alpha-Al2O3, point defect N_i, charge 0, spin 1/2, about C1 symmetry / r2SCAN on HSE06 geometries / net spin magnetization summed over all Al sites 0.04 electrons / net spin magnetization summed over all N sites 0.47 electrons / net spin magnetization summed over all O sites 0.49 electrons